We ran PBE0-D3(BJ)//ωB97X-D3(BJ) on the gas-phase dissociative electron attachment e⁻ + Sn(OH)(OiPr) → Sn(OiPr) + OH⁻ (remark: not checked against measurements) and found that its thermochemical threshold E_th(0 K) is 2.39 eV.

When (di-sec-butylamino)silane adsorbed on α-cristobalite SiO2(101) with 4.9 single silanols per nm² (coverage 0.61 per nm², intact) is calculated with r²SCAN+rVV10, the O-H(surf)···N hydrogen bond length (shortest, H···N) is 1.95 Å, the largest change in Si-N bond length on adsorption is 0.028 Å, the largest change in C-N bond length on adsorption is 0.020 Å and the largest change in Si-H bond length on adsorption is -0.012 Å.

We ran DFT (r2SCAN) on monoclinic P21/c Hf0.5Zr0.5O2 co-doped with Al (3.12%) and Ta (3.12%) on the cation sublattice (zero external stress, random alloy modelled by one Hf15Zr15AlTaO64 SQS) (remark: not checked against measurements) and found that its smallest pseudocubic lattice constant is 5.118 Å, its middle pseudocubic lattice parameter is 5.174 Å and its max(a_pc, b_pc, c_pc) is 5.312 Å.

We ran r²SCAN-D4//ωB97X-D3(BJ) on the gas-phase ligand-exchange reaction WOCl4 + SiH(CH3)3 → WH(O)Cl3 + SiCl(CH3)3 (remark: not checked against measurements) and found that its 298 K activation enthalpy for the singlet channel measured from the separated-reactant asymptote is 54.0 kJ mol⁻¹.

We ran scalar-relativistic r²SCAN on the isolated neutral Cd–Os diatomic system (different orbitals for different spins, lowest state found) and found that its ⟨S^2⟩ at 0.9 Å separation is 2.01, its ⟨S^2⟩ at 1 Å separation is 2.02, its ⟨S^2⟩ at 1.1 Å separation is 2.01, its ⟨S^2⟩ at 1.2 Å separation is 2.09, its ⟨S^2⟩ at 1.3 Å separation is 2.08 and its ⟨S^2⟩ at 1.4 Å separation is 2.04.

We ran LAK on r²SCAN geometries on an O atom (bonded to 1 In, 1 Ga and 2 Zn; 3.25 Å from the defect) at interstitial H (charge +1; as a hydroxyl; nearest metals Zn at 2.3 Å, Zn at 2.3 Å, In at 2.6 Å, In at 2.9 Å and In at 3.0 Å) in amorphous In-Ga-Zn oxide (In:Ga:Zn = 3:1:2) (remark: such values missed their lab check; a learned potential made the glass) and found that its C_Q (e²qQ/h) of ¹⁷O is -2.66 MHz.

When an O atom (bonded to 2 Ga and 1 Zn; 2.83 Å from the defect) at an O vacancy holding one H (charge +1; as H on metal; the missing O was bonded to 1 Ga and 2 Zn; nearest metals Ga at 1.9 Å, Zn at 2.1 Å, Zn at 2.2 Å, Zn at 3.0 Å and Ga at 3.0 Å) in underdense amorphous InGaZnO4 of density 5.24 g/cm³ is calculated with DFT (r2SCAN) (remark: not checked against measurements; a learned potential made the glass; includes a lasting rearrangement of the glass; without the cell's charged background, about 0.2 eV higher per unit of positive charge; with the core hole its sign may differ), the O 1s BE shift (initial state only) vs. mean O BE of the defect-free film is 0.50 eV and the initial-state ΔBE(O 1s) vs. the same atom without the defect is 0.17 eV.

We ran scalar-relativistic r²SCAN on the isolated neutral K–Ta diatomic system (energetically most favorable electronic state identified) and found that its energy of the HOMO with the atoms 0.7 Å apart is -4.77 eV, its energy of the HOMO with the atoms 0.8 Å apart is -5.09 eV, its energy of the HOMO with the atoms 0.9 Å apart is -4.67 eV, its energy of the HOMO with the atoms 1 Å apart is -4.54 eV, its energy of the HOMO with the atoms 1.1 Å apart is -3.68 eV and its energy of the HOMO with the atoms 1.2 Å apart is -4.13 eV.

We ran DFT (r2SCAN) on an O atom (neighbours Ga at 1.86 Å (which has 5 O), In at 2.05 Å (5 O), In at 2.24 Å (6 O)) in a-In-Ga-O (cation ratio In:Ga = 1:1) (pristine, quenched model 3) (remark: not checked against measurements; a learned potential made the glass) and found that its O 1s BE shift (initial state only) vs. mean O BE of the defect-free film is -0.19 eV.

We ran r²SCAN molecular dynamics on a recoiling Ge atom in SiGe (F-43m) ([1 0.08 0.09] recoil in a 144-atom cell at 0 K, 4-fold Si coordination, launched 55° from the vector to a bonded neighbour, initial line of flight passing 1.4 Å from the Si atom 4.4 Å ahead) (remark: not checked against measurements; from the kinematics of one head-on collision with a free atom) and found that its lowest Xe ion impact energy that can deliver the threshold recoil for any residual damage is 21.5 eV and its minimum incident electron energy to transfer the threshold displacement energy (any surviving defect) is 452 keV.

When an O atom (bonded to C, and to Ru of the surface) of intact adsorbed acetic acid on (0001) face of ruthenium with 25% of its hcp hollows filled by oxygen in a 2×2 superstructure (adsorbed at an areal density of 0.99/nm²) is calculated with r²SCAN ΔSCF on r²SCAN+rVV10 geometries (remark: not checked against measurements), the ΔE_B(O 1s) relative to C-bonded O in AcOH gas with the surface's pre-adsorption work function added is -0.85 eV, the initial-state term of ΔE_B(O 1s) relative to O attached to C in AcOH gas, after adding the work function Φ of the adsorbate-free surface is 2.05 eV and the core-hole screening part of the O 1s CLS relative to O bonded to C in an isolated AcOH molecule, with the pre-adsorption surface work function added to the binding energy is -2.90 eV.

We ran PBE0-D3(BJ)//ωB97X-D3(BJ) on the gas-phase dissociative ionization e⁻ + CuCp(NCMe) → CuCp + MeCN⁺ + 2 e⁻ (NCMe: acetonitrile) (remark: not checked against measurements) and found that its thermochemical threshold E_th(0 K) is 13.36 eV.

We ran rev-vdW-DF2 on the band of the O-H stretch of OH bonded to Hf (one mode per cell) at the reacting site before the step O-H* + HfBr4 → O-HfBr3* + HBr on HfO2(-111) (monoclinic, hydroxylated, terminal OH 2.3/nm², bridging OH 2.3/nm²) (simulation cell of 1.3 nm²) (remark: such values missed their lab check in r2SCAN+rVV10) and found that its ω_harm is 3684 cm⁻¹.

When an O atom (bonded to 2 In and 1 Ga at 1.92 to 2.18 Å) in In-Ga-Zn oxide (amorphous, 2:2:1 metal atomic ratio) (pristine, quenched model 3) is calculated with LAK on r²SCAN geometries (remark: such values missed their lab check; a learned potential made the glass), the C_Q (e²qQ/h) of ¹⁷O is 4.35 MHz.

We ran r²SCAN ΔSCF on r²SCAN+rVV10 geometries on an I atom (in HfI3; bonded to Hf; accepting 2 H bonds from O; one of 3 alike) of the adsorbed product of the step O-H* + HfI4 → O-HfI3* + HI on hydroxylated α-Al2O3(0001) surface with 15.3 bridging OH groups per nm² (adsorbed at an areal density of 0.73/nm²) (remark: not checked against measurements; the product may have lower forms) and found that its I 3d5/2 core-level shift with respect to Hf-bound I in gaseous HfI4 is -3.06 eV, its initial-state part of BE(I 3d5/2) − BE(3d5/2 of Hf-bonded I in HfI4 gas) is -2.35 eV and its final-state contribution to the I 3d5/2 core-level shift relative to I bonded to Hf in gas-phase HfI4 is -0.71 eV.

When the coincidence interface of Al3Sc(111) with Ta-terminated WC-type TaN(0001) (coincidence-site match of 1:4 surface cells, θ = 0°, TaN strain -1.6%, -1.6%) is calculated with r²SCAN+rVV10 (remark: the same calculation in r2SCAN missed its lab check; an idealized interface), the work of adhesion per unit area is 4.82 J m-2.

We ran DFT (r2SCAN) on V_O with added S near the a-Al2O3/a-InGaZnO4 interface (distance from interface 1 into the amorphous InGaZnO4: 2.4 Å) (remark: one site in one model; a nearby site is lower; a lower state of another sort isn't counted; a lower structure may be missing; not checked against measurements) and found that its binding energy with respect to atomic S (positive = exothermic binding) at E_F = E_C of amorphous InGaZnO4 is 4.47 eV.

When initially unpassivated molybdenum (100) surface with sulfur adsorbed to an areal density of 7.6 atoms/nm² (cell area 0.79 nm²) is calculated with r²SCAN+rVV10 (remark: from a provisional projection; r2SCAN+rVV10's magnetism here may be an artefact), the mean S-Mo ICOHP for added sulfur bonded to 5 Mo is -2.45 eV and the mean ICOBI per S–Mo bond, added S with 5 Mo neighbors is 0.38.

We ran RPBE on C14 ScRu2 (remark: not checked against measurements) and found that its Sharvin conductance per unit area through the (0001) plane is 0.930 ×10¹⁵ S/m², its Sharvin conductance per unit area through the (10-10) plane is 0.573 ×10¹⁵ S/m², its Sharvin conductance per unit area through the (11-20) plane is 0.594 ×10¹⁵ S/m², its Sharvin conductance per unit area through the (10-11) plane is 0.703 ×10¹⁵ S/m² and its direction-averaged specific Sharvin conductance is 0.736 ×10¹⁵ S/m².

When SiN(C(CH3)(NCH(CH3)2))(CH(CH3)2) adsorbed on Ni-terminated δ-Ni2Si(100) (axes b < a < c) is calculated with rev-vdW-DF2 (remark: the surface itself rearranges), the net adsorbate charge (Bader partitioning of the electron density) is 0.26 e, the work function change upon adsorption at one adsorbate per 1.57 nm² is -1.17 eV and the maximum harmonic vibrational wavenumber of the adsorbate is 3133 cm⁻¹.

When the phase change Ga2Br6 (solid) → Ga2Br6 (gas) (molecular crystal, space group P21/c, Z = 2 in the primitive cell) is calculated with rev-vdW-DF2 (remark: this method missed its lab check on differences between like compounds; probably too high, as the crystal has no thermal expansion or disorder; a very soft mode may overstate the entropy and pressure), the entropy of sublimation at 298 K and 1 bar is 206 J/(mol K).

We ran hybrid DFT (HSE06) on V_O with added N near the a-HfO2/a-InGa3Zn2O8 interface (distance from interface 1 into the amorphous HfO2: 5.8 Å) (remark: one site in one model) and found that its net spin moment, q = +4 is 1 Bohr magnetons, its closest-neighbor bond length of the N atom, to O, charge state +4 is 1.285 Å, its IAO atomic charge of N for the defect in charge state +4 is 0.10 e and its largest Hirshfeld atomic magnetic moment, on N, in charge state +4 is 0.49 Bohr magnetons.

When Pb on In's site in bixbyite In2O3 (Ia-3) (on the 24d site with 6 O neighbours at a mean 2.19 Å, with the pure elements as reservoirs) is calculated with hybrid DFT (HSE06) (remark: not checked against measurements), the midgap formation energy is 1.24 eV, the energetically most favorable charge state, Fermi level halfway between VBM and CBM is 1 e and the formation energy at the VBM for charge state +1 is -0.07 eV.

When the reaction Ru(EtCp)2 → C14H17Ru* + H* (by C-H scission, on the surface's metal atoms; Ru(EtCp)2 = bis(ethylcyclopentadienyl)ruthenium) at a full inhibitor layer of methanethiol (bound by MeSH → CH3S* + ½ H2; 6.2 per nm²), less one molecule per cell, on clean TiN(100) surface (A = 1.78 nm², P = 10 Pa) is calculated with transition-state theory on r²SCAN+rVV10 (remark: not checked against measurements; a higher saddle may lie on the way; with estimated vibrations), the Arrhenius activation energy for reaction from the adsorbed state (250 °C) is 2.47 eV, the log10(A / s⁻¹) for the reaction from the adsorbed state at 250 °C is 13.5, the log10[k(250 °C)/s⁻¹] for the adsorbed precursor state reacting is -10.4, the common logarithm of the rate coefficient for the reverse process (per second) at 250 °C is 7.0 and the log10 of the reaction probability at 250 °C is -23.2.

When one HF molecule in hydrogenated amorphous silicon carbonitride (SiCN:H) with 21% H (modelled as Si46N32C26H28) (at one cell's bottleneck, in a ring of 9 Si, 4 C and 5 N atoms, centred 1.35 Å from the nearest atom of the undisturbed glass, closest contact H to H 1.80 Å, at the transition state) is calculated with r²SCAN+rVV10 (remark: the glass is a bond-switching model; for the intact gas, which may also react with the glass), the highest harmonic frequency of the guest (host atoms fixed) is 3370 cm⁻¹, the 2nd highest harmonic vibrational wavenumber of the guest in the rigid glass is 740 cm⁻¹, the rigid-host harmonic frequency ω of guest mode 3 (in descending order of frequency) is 600 cm⁻¹, the 4th highest harmonic frequency from the guest-only partial Hessian is 290 cm⁻¹ and the 5th highest harmonic frequency from the guest-only partial Hessian is 260 cm⁻¹.

We ran hybrid DFT (HSE06) on interstitial Au in hexagonal La2O3 (P-3m1) and found that its nearest-neighbour Au–O distance, charge state +3 is 2.01 Å, its nearest-neighbour Au–O distance, charge state +1 is 2.00 Å and its nearest-neighbour Au–O distance, charge state -1 is 2.73 Å.

When an O atom (bonded to 1 In and 2 Zn; to 1 In and 3 Zn without the defect; 3.80 Å from the defect) at interstitial H (charge +1; as a hydroxyl; nearest metals Zn at 2.5 Å, In at 2.5 Å, Zn at 2.8 Å, In at 2.8 Å and Zn at 2.8 Å) in In-Ga-Zn oxide (amorphous, 1:3:6 metal atomic ratio) is calculated with LAK on r²SCAN geometries (remark: such values missed their lab check; a learned potential made the glass), the C_Q (e²qQ/h) of ¹⁷O is 4.19 MHz.

When Hf4NiP (P4/mcc) (r2SCAN structure) is calculated with PBEsol + Boltzmann transport with a constant mean free path (remark: the same calculation in r2SCAN missed its lab check), the apparent charge-carrier density from the modulus of the mean Hall constant at 295 K is 4.90 ×10²² cm⁻³ and the Hall mobility per nm of mean free path at 295 K is 0.737 cm2/V·s.

When amorphous solid TaSi2 (simulated melt quench, clamped nuclei) is calculated with r²SCAN + Kubo-Greenwood on PBEsol geometries (remark: this method missed its lab check on glasses; such Si-rich glasses come out far too low; a learned potential made the glass), the ρ_res is 189 μΩ·cm.

When CH2NH adsorbed on Co(0001) is calculated with rev-vdW-DF2 (remark: this method missed its lab check on binding energies), the adsorption free energy in the harmonic approximation at 200 °C and 10 Pa is -0.24 eV, the adsorption free energy in the harmonic approximation at 300 °C and 10 Pa is 0.03 eV and the adsorption free energy in the harmonic approximation at 400 °C and 10 Pa is 0.30 eV.

We ran r²SCAN-D4//ωB97X-D3(BJ) on the reaction BCl(NH2)2(g) + e⁻ → B(NH2)2(g) + Cl⁻(g) (remark: not checked against measurements) and found that its thermochemical threshold E_th(0 K) is 1.59 eV.

When an adlayer of cod on Ir(111) (1.61 nm² cell, cod: 1,5-cyclooctadiene) is calculated with optB88-vdW//rev-vdW-DF2 (remark: not checked against measurements), the E_ads per adsorbate at 0.6 nm⁻² (average, negative = bound) is -2.01 eV, the E_ads per adsorbate at 1.2 nm⁻² (average, negative = bound) is -1.94 eV, the E_ads per adsorbate at 1.9 nm⁻² (average, negative = bound) is -1.90 eV, the E_ads per adsorbate at 2.5 nm⁻² (average, negative = bound) is -1.84 eV and the E_ads per adsorbate at 3.1 nm⁻² (average, negative = bound) is -1.86 eV.